indium zinc oxide (amorphous, 1 In per 1 Zn), O atom (bonded to 3 In and 1 Zn at 1.95 to 2.31 Å), defect-free, quenched sample 3
functional: r2SCAN with semicore states
remark: such values missed their lab check; a learned potential made the glass
¹⁷O QCC (C_Q): 1.93 MHz

bare amorphous HfO2, ligand transfer O* + NbF5 → O-NbF4* + F*, which hands F to a top Hf atom (originally bonded to 5 O), 1.19 nm² cell
functional: rev-vdW-DF2//r2SCAN+rVV10
remark: not checked against measurements; a higher saddle may lie on the way; one patch of a glass that a learned potential made
relative energy of the transition state, with the separated reactants as zero: -2.69 eV
activation barrier in the reverse direction: 0.21 eV

N interstitial at the coincidence-site-lattice interface between tetragonal WSi2(110) and Ti-terminated TiN(111), one solute atom per 0.71 nm², matched at 4:9 surface cells, rotated by 0.2°, TiN strained by 1.2% and 0.4%
functional: r2SCAN meta-GGA
remark: not checked against measurements; an idealized interface, with no sites tried inside the TiN; the conductor would break within itself first
EFS^seg, bulk WSi2 interstitial site to WSi2 fracture surface (negative if bound): -4.75 eV

the gas-phase dissociative electron attachment e⁻ + SeH(OtBu) → SeH + OtBu⁻
functional: r2SCAN-D4//ωB97X-D3(BJ)
remark: not checked against measurements
0 K thermochemical threshold energy: 0.35 eV

a-Si:H with 10 at.% H (H12Si108 model), reaction Si-Si + H2 → Si-H + H-Si of one molecule with one Si-Si bond, at one 2.33 Å bond picked as typical, with the attacked Si bonded to 4 Si, and the leaving Si to 4 Si at angles of 89°, 111° and 134° to the bond
functional: rev-vdW-DF2 on r2SCAN+rVV10 geometries
remark: not checked against measurements; a learned potential made the glass; some cells of the glass have a lower form
E(pre-reaction complex) − E(empty glass) − E(free molecule): -0.16 eV

H-terminated Si(100)-(2×1), one H per dimer atom, etch step (*Si)2(*SiH)SiF + HF(g) → (*Si)(*SiH)SiF2 + *SiH (HF breaking the Si-Si back bond), 1.18 nm² cell
functional: ωB97M-V//r2SCAN+rVV10
remark: r2SCAN+rVV10 missed its lab check on barriers
Ea from the adsorbed state: 1.79 eV
relative energy of the transition state, with the separated reactants as zero: 1.41 eV
activation barrier in the reverse direction: 2.30 eV

the reaction Al(N(CH3)2)F2* → AlF2* + N(CH3)2* on Al/Ni-terminated NiAl(110)
functional: rev-vdW-DF2
remark: this method missed its lab check
ETS − EIS, with the adsorbed reactant as initial state: 0.97 eV
TS energy vs. gas-phase reactant: -1.32 eV

zinc-blende InP [F-43m], O replacing P, neutral, 1 unpaired electron
functional: r2SCAN meta-GGA
on-site IFC of O (softest axis): 4.4 eV/Å²
O self-force constant in the principal direction of intermediate stiffness: 4.4 eV/Å²
largest eigenvalue of the on-site force-constant matrix of O: 4.8 eV/Å²

amorphous 4:2:3 indium-gallium-zinc oxide, H atom (of a hydroxyl; nearest O at 1.003 and 1.64 Å; its O has In at 2.11 Å (which has 6 O), Zn at 2.17 Å (5 O), In at 2.27 Å (6 O)) at interstitial H (charge -1; as a hydroxyl; nearest metals In at 2.6 Å, In at 2.8 Å, Zn at 2.8 Å, In at 2.9 Å and Zn at 3.0 Å)
functional: r2SCAN meta-GGA
remark: such values missed their lab check, which had only other elements; a learned potential made the glass; it may ionize in a larger cell; metals trap two of the electrons, and in HSE06 such forms are almost never as stable as charge +1
²H C_Q: 0.189 MHz
ηQ: 0.04

[Ag(CN)(H2O)2]⁰(aq), distorted T-shaped, singlet, ligand bound by 1 C; ligand, in any protonation state: cyanide
functional: B3LYP-D4/C-PCM with no outer waters
distance from the most positive H to its bonded O atom: 0.971 Å
zero-point vibrational energy: 142.3 kJ/mol
Ag coordination number: 3

an O vacancy in amorphous InGaZnO4, 168-atom sample no. 1
functional: HSE06 + transition-state theory with r2SCAN prefactors
remark: a learned potential made the glass; not checked against measurements; the highest saddle's energy is only estimated
log₁₀(D / cm² s⁻¹) in charge state +2 at 100 °C: -22.8
log₁₀(D / cm² s⁻¹) in charge state +2 at 200 °C: -18.2
log₁₀(D / cm² s⁻¹) in charge state +2 at 300 °C: -15.3
log₁₀(D / cm² s⁻¹) in charge state +2 at 400 °C: -13.2

a-SiO2 with a surface OH coverage of 4.1 per nm², reaction [C2H3O2]* + Mo(PhEt)2 → [C2H3O2]Mo(PhEt)* + PhEt (Mo(PhEt)2 = bis(ethylbenzene)molybdenum) at a full inhibitor layer of acetic acid (bound by AcOH + OH* → C2H3O2* + H2O; 3.4 per nm²), 1.45 nm² cell, gas at 10 Pa
functional: transition-state theory on r2SCAN+rVV10
remark: not checked against measurements; from a constrained structure, not a true saddle; one patch of a glass that a learned potential made; the separated products may be too high; the slab has a lower form; with estimated vibrations
log10 of net reaction events per site per second at 150 °C, disregarding competing reactions: -19.9
log10 of net reaction events per site per second at 250 °C, disregarding competing reactions: -16.4
log10 of net reaction events per site per second at 350 °C, disregarding competing reactions: -14.1